Within PBEsol ΔSCF on r²SCAN+rVV10 geometries, a C atom (bonded to 3 H and C; C-C 1.51 Å; one of 6 alike) of intact adsorbed Ti(OiPr)4 on clean Cu(111) surface (adsorbed at a surface density of 0.67 × 10¹⁴ per cm²) (remark: not checked against measurements; the hole is probably overscreened in this small cell) is found to have a core-level C 1s binding-energy shift (relative to C bonded to 3 H and C in gaseous Ti(OiPr)4, after adding the adsorbate-free surface's work function) of -0.08 eV. Within PBEsol ΔSCF on r²SCAN+rVV10 geometries, a C atom (in CH3; bonded to 3 H, and to Rh of the surface) of the adsorbed product of the step SiMe3* → SiMe2* + Me* (earlier: SiMe3(NMe2) dissociates at its bond to NMe2) on bare Rh(111) (coverage 1.01 per nm²) (remark: not checked against measurements; the product may have lower forms) is found to have a core-level C 1s binding-energy shift (relative to C bonded to 3 H and Si in gaseous SiMe3(NMe2), after adding the adsorbate-free surface's work function) of -1.51 eV. Within r²SCAN ΔSCF on r²SCAN+rVV10 geometries, a C atom (in C12H31MoN4, which has no bond to the surface; bonded to 3 H and N; C-N 1.48 Å; one of 3 alike) of reacted Mo(NtBu)2(NMe2)2 (turned into C12H31MoN4 (with H from the slab, with no bond to the surface)) on Ru(0001) with 1 ML of H in fcc sites (adsorbed at a surface density of 0.63 × 10¹⁴ per cm²) (remark: not checked against measurements; other products may be lower; a charge-transfer final state, so the main line may lie higher) is found to have a core-level C 1s binding-energy shift (relative to C bonded to 3 H and N in gaseous Mo(NtBu)2(NMe2)2, after adding the adsorbate-free surface's work function) of 0.81 eV and a final-state (screening) part of the C 1s shift (relative to C bonded to 3 H and N in gaseous Mo(NtBu)2(NMe2)2, after adding the adsorbate-free surface's work function) of -1.45 eV. A C atom (bonded to H and 2 C, and to Ir of the surface) of intact adsorbed (1,5-cyclooctadiene)(ethylcyclopentadienyl)iridium on clean Ir(111) surface (adsorbed at a surface density of 0.63 × 10¹⁴ per cm²) was studied in RPBE ΔSCF on r²SCAN+rVV10 geometries (remark: not checked against measurements; partly dissociated, with a bond stretched by over 18%), where its core-level C 1s binding-energy shift (relative to C bonded to H, 2 C and Ir in gaseous Ir(EtCp)(cod), 1.44, 1.51 and 2.10 Å from its heavy neighbours, after adding the adsorbate-free surface's work function) equals -0.25 eV. Within r²SCAN ΔSCF on r²SCAN+rVV10 geometries, a C atom (bonded to 2 H, C and Al; one of 3 alike) of intact adsorbed AlEt3 on dried amorphous SiO2, with strained, exposed Si and 1.4 free OH per nm² (coverage 0.69 per nm²) (remark: not checked against measurements; one small patch, and a learned potential made the glass; the surface is metastable, as it has a lower form; at best metastable, as a reacted form is lower) is found to have a core-level shift (CLS) of C 1s relative to carbon bonded to 2 H, one C and one Al in the free AlEt3 molecule of -1.13 eV, an initial-state effect on the C 1s BE shift, referenced to C with 2 H, C and Al neighbours in gas-phase triethylaluminium of -0.43 eV and a ΔBE_FS of C 1s relative to C bonded to 2 H, C and Al in gaseous TEAl of -0.70 eV. Within HSE06 ΔSCF on r²SCAN+rVV10 geometries, a C atom (bonded to 2 H, O and C) of intact adsorbed EtOH on amorphous HfO2 bearing 6.7 fluorine atoms per square nanometer (adsorbed at a surface density of 0.84 × 10¹⁴ per cm²) (remark: not checked against measurements; one small patch, and a learned potential made the glass; the surface is metastable, as it has a lower form; a bond of the surface opens) is found to have a core-level C 1s binding-energy shift relative to C bonded to 2 H, O and C in gaseous EtOH of 0.26 eV. A C atom (bonded to N and 3 C; one of 2 alike) of intact adsorbed W(NtBu)2(NMe2)2 on bare NiSi (010) substrate (Pnma axes, b < a, c) (adsorbed at a surface density of 0.44 × 10¹⁴ per cm²) was studied in r²SCAN ΔSCF on r²SCAN+rVV10 geometries (remark: not checked against measurements; the thin slab distorts; the surface is metastable, as it has a lower form; partly dissociated, with a bond stretched by over 18%), where its core-level C 1s binding-energy shift (relative to C bonded to N and 3 C in gaseous W(NtBu)2(NMe2)2, after adding the adsorbate-free surface's work function) equals -0.12 eV, its initial-state part of the C 1s shift (relative to C bonded to N and 3 C in gaseous W(NtBu)2(NMe2)2, after adding the adsorbate-free surface's work function) equals 1.66 eV and its final-state (screening) part of the C 1s shift (relative to C bonded to N and 3 C in gaseous W(NtBu)2(NMe2)2, after adding the adsorbate-free surface's work function) equals -1.78 eV. Within r²SCAN ΔSCF on r²SCAN+rVV10 geometries, a C atom (in C9H9O3Ru; bonded to 2 H, C and Ru; C-C 1.44 Å, C-Ru 2.21 Å) of the adsorbed product of the step Ru(dmbd)(CO)3 → C9H9O3Ru* + H* (Ru(dmbd)(CO)3 dissociates at a C-H bond of one of the diene's methyls; dmbd = 2,3-dimethylbutadiene) on Pt(111) with one fcc-bound O atom per four top-layer Pt atoms (2×2 periodicity) (adsorbed at a surface density of 0.94 × 10¹⁴ per cm²) (remark: not checked against measurements; the program warned about the relaxation's electronic state; the product may have lower forms) is found to have a core-level C 1s binding-energy shift (relative to C bonded to 2 H, C and Ru in gaseous Ru(dmbd)(CO)3, after adding the adsorbate-free surface's work function) of -0.78 eV, an initial-state part of the C 1s shift (relative to C bonded to 2 H, C and Ru in gaseous Ru(dmbd)(CO)3, after adding the adsorbate-free surface's work function) of 1.42 eV and a final-state (screening) part of the C 1s shift (relative to C bonded to 2 H, C and Ru in gaseous Ru(dmbd)(CO)3, after adding the adsorbate-free surface's work function) of -2.20 eV. Within HSE06 ΔSCF on r²SCAN+rVV10 geometries, a C atom (bonded to 3 H and Si; one of 2 alike) of intact adsorbed SiMe2(NMe2)2 on bare GaAs(110) (coverage 0.74 per nm²) (remark: not checked against measurements) is found to have a C 1s photoemission peak shift on the binding-energy scale, taking C coordinated to 3 H and one Si in vapor-phase SiMe2(NMe2)2 as zero of -0.02 eV. A C atom (in C6H18N3Ti; bonded to 3 H and N; one of 6 alike) of reacted Ti(NMe2)4 (split into C6H18N3Ti (on N and Si) and C2H6N (on Si)) on bare β-Si3N4(0001) (coverage 0.67 per nm²) was studied in r²SCAN ΔSCF on r²SCAN+rVV10 geometries (remark: not checked against measurements; the surface is metastable, as it has a lower form; other products may be lower), where its C 1s core-level shift vs. C bonded to 3 H and N in gas-phase Ti(NMe2)4, averaged over 8 such atoms equals 0.27 eV, its initial-state part of the C 1s shift (relative to C bonded to 3 H and N in gaseous Ti(NMe2)4, a mean over 8 such atoms) equals 1.37 eV and its final-state (screening) part of the C 1s shift (relative to C bonded to 3 H and N in gaseous Ti(NMe2)4, a mean over 8 such atoms) equals -1.10 eV. Within HSE06 ΔSCF on r²SCAN+rVV10 geometries, a C atom (bonded to H, 2 C and Ru, and to Zr of the surface) of intact adsorbed Ru(EtCp)2 on hydroxylated m-ZrO2(-111) slab with 4.5 bridge-bonded OH per nm² of surface (adsorbed at a surface density of 0.75 × 10¹⁴ per cm²) (remark: not checked against measurements) is found to have a core-level C 1s binding-energy shift (relative to C bonded to H, 2 C and Ru in gaseous Ru(EtCp)2, 1.43, 1.43 and 2.18 Å from its heavy neighbours) of -0.68 eV. Within r²SCAN ΔSCF on r²SCAN+rVV10 geometries, a C atom (in C9H21O6Ti; bonded to 2 O and 2 C) of the adsorbed product of the step O-Ti(OiPr)3* + O3 → O-Ti(OiPr)2(OCMe2-OOOH)* (earlier: Ti(OiPr)4 binds at O-H and loses OiPr as iPrOH) on hydroxylated anatase TiO2(001), with 4.7 terminal OH per nm² (coverage 0.78 per nm²) (remark: not checked against measurements; the real surface's full reconstruction is left out; the product may have lower forms) is found to have a core-level C 1s binding-energy shift (relative to C bonded to H, O and 2 C in gaseous Ti(OiPr)4) of 1.41 eV. A C atom (bonded to 3 C and Ru) of intact adsorbed Ru(EtCp)2 on clean Pd(111) surface (adsorbed at a surface density of 0.95 × 10¹⁴ per cm²) was studied in RPBE ΔSCF on r²SCAN+rVV10 geometries (remark: not checked against measurements; partly dissociated, with a bond stretched by over 18%), where its core-level C 1s binding-energy shift (relative to C bonded to 3 C and Ru in gaseous Ru(EtCp)2, after adding the adsorbate-free surface's work function) equals -0.21 eV. A C atom (bonded to H and 2 C, and to La of the surface; one of 2 alike) of intact adsorbed aniline on clean h-La2O3(0001) surface (adsorbed at a surface density of 0.83 × 10¹⁴ per cm²) was studied in r²SCAN ΔSCF on r²SCAN+rVV10 geometries (remark: not checked against measurements; a little less sure, as it converged slowly), where its core-level C 1s binding-energy shift (relative to C bonded to H and 2 C in gaseous aniline, C-C 1.39 Å, the higher in binding energy of 2 such) equals -0.34 eV, its initial-state part of the C 1s shift (relative to C bonded to H and 2 C in gaseous aniline, C-C 1.39 Å, the higher in binding energy of 2 such) equals 0.83 eV and its final-state (screening) part of the C 1s shift (relative to C bonded to H and 2 C in gaseous aniline, C-C 1.39 Å, the higher in binding energy of 2 such) equals -1.17 eV. A C atom (in C4H10AlO; bonded to H, O and 2 C) of the adsorbed product of the step O-H* + AlMe2(OiPr) → O-AlMe(OiPr)* + CH4 on hydroxylated hexagonal (wurtzite) ZnO(10-10) with terminal OH at 3.0, bridging OH at 3.0 and H2O at 3.0 per nm² (adsorbed at a surface density of 0.75 × 10¹⁴ per cm²) was studied in HSE06 ΔSCF on r²SCAN+rVV10 geometries (remark: not checked against measurements; the product may have lower forms), where its C 1s CLS (zero at C attached to H, O and 2 C in gas-phase Me2AlOiPr) equals -0.88 eV. A C atom (in C4H12NSi; bonded to 3 H and N; one of 2 alike) of reacted SiMe3(NMe2) (split into C4H12NSi (on C and Si) and CH3 (on Si)) on bare 4H-polytype SiC(11-20) (adsorbed at a surface density of 0.93 × 10¹⁴ per cm²) was studied in PBEsol ΔSCF on r²SCAN+rVV10 geometries (remark: not checked against measurements; other products may be lower), where its binding-energy offset of the C 1s XPS peak from that of C bonded to 3 H and one N in gas-phase N-(trimethylsilyl)dimethylamine equals -0.03 eV. A C atom (bonded to 3 H and C) of intact adsorbed HNEtMe on Si-terminated bare CoSi2(111) surface (outermost trilayer Si-Co-Si) (adsorbed at a surface density of 0.91 × 10¹⁴ per cm²) was studied in r²SCAN ΔSCF on r²SCAN+rVV10 geometries (remark: not checked against measurements; the hole is probably overscreened in this small cell), where its core-level C 1s binding-energy shift (relative to C bonded to 3 H and C in gaseous HNEtMe, after adding the adsorbate-free surface's work function) equals 0.33 eV and its final-state (screening) part of the C 1s shift (relative to C bonded to 3 H and C in gaseous HNEtMe, after adding the adsorbate-free surface's work function) equals -1.59 eV. Within PBEsol ΔSCF on r²SCAN+rVV10 geometries, a C atom (bonded to 3 F and C; one of 2 alike) of intact adsorbed hexafluoroacetylacetone (enol) on pristine Cu2O(111) (adsorbed at a surface density of 0.81 × 10¹⁴ per cm²) (remark: not checked against measurements; another termination may be more stable; the surface is metastable, as it has a lower form; includes a rearrangement of the slab; at best metastable, as a reacted form is lower; less sure, as electrons probably drifted into a level that the hole pulls down) is found to have a C 1s core-level shift relative to C bonded to 3 F and C in gas-phase Hhfac, averaged over 2 such atoms of -2.08 eV. Within RPBE ΔSCF on r²SCAN+rVV10 geometries, a C atom (bonded to O and Ru, and to Ti of the surface; one of 2 alike) of intact adsorbed RuCpEt(CO)2 on pristine TiN(100) (adsorbed at a surface density of 0.86 × 10¹⁴ per cm²) (remark: not checked against measurements) is found to have a core-level C 1s binding-energy shift (relative to C bonded to O and Ru in gaseous RuCpEt(CO)2, after adding the adsorbate-free surface's work function) of -4.46 eV. Within PBEsol ΔSCF on r²SCAN+rVV10 geometries, a C atom (in CH3Si; bonded to 3 H and Si) of reacted SiMeCl3 (split into CH3Si (on Mo) and 3 × Cl (on Mo)) on clean Mo(110) surface (adsorbed at a surface density of 0.89 × 10¹⁴ per cm²) (remark: not checked against measurements; other products may be lower) is found to have a core-level C 1s binding-energy shift (relative to C bonded to 3 H and Si in gaseous SiMeCl3, after adding the adsorbate-free surface's work function) of -2.08 eV. Within r²SCAN ΔSCF on r²SCAN+rVV10 geometries, a C atom (in a molecule with no bond to the surface; bonded to 2 H, N and C) of intact adsorbed BuNH2 on hydroxylated α-Al2O3(0001) termination with 15.3 μ-OH/nm² (adsorbed at a surface density of 0.73 × 10¹⁴ per cm²) (remark: not checked against measurements) is found to have a core-level C 1s binding-energy shift (relative to C bonded to 2 H, N and C in gaseous BuNH2) of -0.89 eV, an initial-state part of the C 1s shift (relative to C bonded to 2 H, N and C in gaseous BuNH2) of 0.03 eV and a final-state (screening) part of the C 1s shift (relative to C bonded to 2 H, N and C in gaseous BuNH2) of -0.92 eV. A C atom (bonded to 3 Si at 1.78 to 1.79 Å; 3.4 Å from the defect's centre; 1.2 Å into the 4H-SiC from the interface) at interstitial C (charge -1; spin moment 1 μB; 1.2 Å into the amorphous SiO2 from the interface) in a stack of SiO2 on a 4H-SiC(1-100) substrate was studied in r²SCAN ΔSCF on HSE06 geometries (remark: atoms' shifts narrowly missed their lab check; one small model of the interface; the mean of any spin-split line), where its E_B(C 1s) − ⟨E_B⟩(C 1s inside defect-free 4H-SiC) equals -2.31 eV. Within RPBE ΔSCF on r²SCAN+rVV10 geometries, a C atom (bonded to H and 2 C, and to W of the surface; C-C 1.44 to 1.45 Å, C-surface W 2.52 Å; one of 2 alike) of intact adsorbed benzaldehyde on clean W(110) surface (adsorbed at a surface density of 0.88 × 10¹⁴ per cm²) (remark: not checked against measurements) is found to have a core-level C 1s binding-energy shift (relative to C bonded to H and 2 C in gaseous benzaldehyde, a mean over 2 such atoms, after adding the adsorbate-free surface's work function) of -1.22 eV. A C atom (bonded to 4 F) of gaseous carbon tetrafluoride (CF4) (isolated molecule) was studied in CCSD(T) with a fixed core hole on r²SCAN+rVV10 geometries, where its C 1s chemical shift referenced to the carbon atom bonded to 4 H in the free CH4 molecule equals 11.08 eV.